the dissociation of Al(CH3CH(CH2)CH3)Cl* into Al(CH3CH(CH2)CH3)* and Cl* on Al/Ru-terminated RuAl(110) was studied in harmonic transition-state theory on rev-vdW-DF2 (remark: this method missed its lab check on barriers), where its log10 of the forward rate constant in s⁻¹ (200 °C) equals 10.0, its log10 of the forward rate constant in s⁻¹ (300 °C) equals 10.5, its log10 of the forward rate constant in s⁻¹ (400 °C) equals 10.8 and its log10 of the backward rate constant in s⁻¹ (300 °C, per site at unit coverages) equals 11.2.
Within G0W0@ωB97X-D3(BJ)//ωB97X-D3(BJ), gaseous IrH(chd) (name: (1,3-cyclohexadiene)hydridoiridium) (remark: not checked against measurements) is found to have a binding energy of occupied level 7 (counted from the highest, with levels of like energy grouped) of 11.8 eV, a binding energy of occupied level 8 (counted from the highest, with levels of like energy grouped) of 12.3 eV, a binding energy of occupied level 9 (counted from the highest, with levels of like energy grouped) of 12.6 eV, a binding energy of occupied level 10 (counted from the highest, with levels of like energy grouped) of 13.0 eV, a binding energy of occupied level 11 (counted from the highest, with levels of like energy grouped) of 14.2 eV and a binding energy of occupied level 12 (counted from the highest, with levels of like energy grouped) of 14.9 eV.
Within DD-RSH-CAM, W on As's site in monoclinic As2Se3 [P21/c] (on the 4e site with 3 Se neighbours at a mean 2.43 Å) is found to have a distance from the W atom to its nearest neighbour, Se (charge -1) of 2.39 Å and a displacement of the W atom from the lattice site (charge -1) of 0.90 Å.
Within HSE06 on r²SCAN geometries, GaAlAs2 (P-4m2) at a substitutional Si doping level of 1.4×10²¹/cm³ (12.5% of Ga positions) (ordered alloy supercell, periodic charge-neutral doping, pristine r2SCAN lattice constants, SOC not included) (remark: not checked against measurements) is found to have a dopant scattering potential for electrons (rms matrix element times cell volume, between states 1.11 Å⁻¹ apart and 0.00 eV from the band edge) of 86 eV Å³.
Within r²SCAN molecular dynamics, the recoil ejection of W from the surface of bare W(211) surface (outward normal recoil of the highest atom, an W with 8 W-W surface bonds, cell area 0.98 nm², 0 K) (remark: this method missed its lab check on differences between elements' cohesive energies; the free atom's calculated spin isn't the real one's; from the kinematics of one elastic head-on hit from behind, so not a sputtering threshold) is found to have a minimum He ion energy to give the threshold recoil of 124 eV, a minimum Ne ion energy to give the threshold recoil of 28.9 eV, a minimum Ar ion energy to give the threshold recoil of 17.6 eV, a minimum Kr ion energy to give the threshold recoil of 12.0 eV, a minimum Xe ion energy to give the threshold recoil of 10.6 eV and a minimum electron energy to give the threshold recoil of 559 keV.
The etch step (*Ge)2(*GeH)GeH + HCl(g) → (*Ge)2GeHCl + *GeH2 (HCl breaking the Ge-Ge dimer bond) on (2×1) Ge(100) with one hydrogen atom chemisorbed on each atom of the surface dimers (cell area 1.28 nm²) was studied in HSE06-D3(BJ)//r²SCAN+rVV10 with a ωB97M-V cluster correction (remark: not checked against measurements), where its adsorption energy before reaction (negative if bound) equals -0.21 eV.
Within r²SCAN molecular dynamics, one impact of a neutral 25 eV Ar atom on Si(100)-(2×1) with one OH and one H on each dimer, all OH on the same side of the dimer row (along the normal, aimed 0.1 Å from the highest Si atom, closest distance of the line 0.97 Å to H 2.0 Å above the top and 0.73 Å to O 1.5 Å above the top, with the slab at 0 K, depths taken from the host's highest atom, positive beneath, negative above) (remark: one trajectory, not a mean) is found to have a depth of the projectile (at 1.2 fs) of -4.85 Å, a depth of the projectile (at 7.1 fs) of -4.21 Å, a depth of the projectile (at 13 fs) of -3.56 Å, a depth of the projectile (at 20.3 fs) of -2.85 Å, a depth of the projectile (at 21.4 fs) of -2.76 Å and a depth of the projectile (at 29.2 fs) of -2.24 Å.
Within PBEsol, Al2 Mg1 O4 [Fd-3m] (spinel lattice, [11-2] shear in the (111) plane, with all other stresses relaxed) (remark: not checked against measurements; in r2SCAN an instability sets in before the peak) is found to have an engineering shear strain at the peak stress of 49 %.
Within HSE06-D3(BJ)//r²SCAN+rVV10, the reaction Cl* + H* → HCl(g) (recombinative desorption) at two bonded surface atoms (In-Cl and As-H) on InAs (110) surface, otherwise clean (1.57 nm² supercell) (remark: r2SCAN+rVV10 missed its lab check on barriers) is found to have an activation barrier of 1.29 eV and a reverse barrier (from the adsorbed products) of 0.40 eV.
a single Pd adatom on bare TiC(100) was studied in r²SCAN+rVV10 (remark: this method missed its lab check on barriers), where its hopping diffusion barrier in the easiest direction equals 0.253 eV.
Within r²SCAN+rVV10//rev-vdW-DF2, the reaction Al(CH3CH(CH2)CH3)3* → Al(CH3CH(CH2)CH3)2* + CH3CH(CH2)CH3* on Al-terminated D023-ZrAl3(110) (remark: the same calculation in rev-vdW-DF2 missed its lab check; no saddle, as the path falls straight to the products; a reactant or product has no intact minimum) is found to have an energy of the proposed path's top relative to the gas-phase reactant of -1.63 eV.
Within HSE06 on r²SCAN geometries, a Ga atom (bonded to 4 O; 3.48 Å from the defect) at an O vacancy holding one H (charge -1; as H on metal; the missing O was bonded to 1 In and 2 Ga; nearest metals In at 1.9 Å, Ga at 2.0 Å, Ga at 2.8 Å, Ga at 3.5 Å and Ga at 3.6 Å) in amorphous In-Ga oxide (In:Ga = 1:5) (remark: such values missed their lab check; a learned potential made the glass; it may ionize in a larger cell; metals trap two of the electrons, and in HSE06 such forms are almost never as stable as charge +1) is found to have a quadrupole coupling C_Q of ⁷¹Ga of -17.5 MHz.